Calculated properties

amorphous Al3O3N, one N2 molecule, at one cell's lowest site, centred 2.08 Å from the nearest atom of the undisturbed glass, closest contact N to O 2.34 Å, at rest by r2SCAN+rVV10 (remark: a learned potential made the glass; for the intact gas, which may also react with the glass) -> net Bader charge on the molecule -0.19 e, molecular bond length 1.118 angstrom, maximum displacement d$_{max}$ of any glass atom 0.51 angstrom, distortion energy of the glass matrix 0.54 eV
non-crystalline SiO$_{2}$ of normal mass density from a bond-switching simulation, one HF molecule, energetically preferred site in one glass model, centered 2.64 Å from the nearest atom of the unperturbed network, closest approach H–O at 1.75 Å, guest at rest by r2SCAN+rVV10 (remark: the glass is a bond-switching model) -> net Bader charge on the molecule -0.04 e, molecular bond length 0.948 angstrom, maximum displacement d$_{max}$ of any glass atom 0.12 angstrom, distortion energy of the glass matrix 0.06 eV
Y$_{2}$O$_{3}$ in non-crystalline form, one triplet O2 molecule, at one cell's bottleneck, in a ring of 4 Y and 4 O atoms, centred 1.74 Å from the nearest atom of the undisturbed glass, closest contact O to O 2.08 Å, at the transition state by r2SCAN+rVV10 (remark: a learned potential made the glass; the search can miss sites where the gas takes an electron or reacts; for the intact gas, which may also react with the glass; the gas is partly an ion, which semilocal DFT favours; some of the gas's spin passes to the glass; the barrier is only a lower bound for its path) -> net Bader charge on the molecule -0.76 e, molecular spin moment ratio μ$_{mol}$/μ$_{free}$ 0.57, molecular bond length 1.349 angstrom, maximum displacement d$_{max}$ of any glass atom 0.45 angstrom, distortion energy of the glass matrix 0.97 eV
GeO$_{2}$ in non-crystalline form, one H2O molecule, at the TS, bottleneck of one cell, d(center–nearest atom) = 2.72 Å in the unperturbed host, guest–host d$_{min}$ = 1.99 Å for H···O by r2SCAN+rVV10 (remark: a learned potential made the glass; what the saddle joins is unconfirmed; one of the path's saddles is unconfirmed, so the barrier may be too low; a lower path may be missing) -> net Bader charge on the molecule 0.00 e, r$_{max}$ (longest bond in the molecule) 0.969 angstrom, maximum displacement d$_{max}$ of any glass atom 0.10 angstrom, distortion energy of the glass matrix 0.07 eV
MgAl$_{2}$O$_{4}$ in non-crystalline form, one H2O molecule, energetically preferred site in one glass model, centered 1.96 Å from the nearest atom of the unperturbed network, closest approach H–O at 1.49 Å, guest at rest by r2SCAN+rVV10 (remark: a learned potential made the glass; for the intact gas, which may also react with the glass) -> net Bader charge on the molecule -0.07 e, r$_{max}$ (longest bond in the molecule) 1.007 angstrom, maximum displacement d$_{max}$ of any glass atom 0.40 angstrom, distortion energy of the glass matrix 1.00 eV
amorphous Na2Si2O5, one triplet O2 molecule, at one cell's bottleneck, in a ring of 2 Na, 5 Si and 7 O atoms, centred 2.02 Å from the nearest atom of the undisturbed glass, closest contact O to O 2.37 Å, at the transition state by r2SCAN+rVV10 (remark: a learned potential made the glass; bonds of the glass change; the search can miss sites where the gas takes an electron or reacts; a lower path may be missing) -> net Bader charge on the molecule -0.17 e, molecular spin moment ratio μ$_{mol}$/μ$_{free}$ 0.93, molecular bond length 1.239 angstrom, maximum displacement d$_{max}$ of any glass atom 0.59 angstrom, distortion energy of the glass matrix 0.60 eV
GeSe in non-crystalline form, one N2 molecule, energetically preferred site in one glass model, centered 3.33 Å from the nearest atom of the unperturbed network, closest approach N–Ge at 3.27 Å, guest at rest by r2SCAN+rVV10 (remark: a learned potential made the glass) -> net Bader charge on the molecule -0.06 e, molecular bond length 1.113 angstrom, maximum displacement d$_{max}$ of any glass atom 0.18 angstrom, distortion energy of the glass matrix 0.02 eV
TiSi$_{2}$O$_{6}$ in non-crystalline form, one triplet O2 molecule, most favorable site in one cell, center to nearest glass atom 3.11 Å before insertion, shortest contact after insertion 3.11 Å for O–O, no thermal motion by r2SCAN+rVV10 (remark: a learned potential made the glass; the search can miss sites where the gas takes an electron or reacts) -> net Bader charge on the molecule -0.01 e, molecular spin moment ratio μ$_{mol}$/μ$_{free}$ 0.99, molecular bond length 1.224 angstrom, maximum displacement d$_{max}$ of any glass atom 0.02 angstrom, distortion energy of the glass matrix 0.00 eV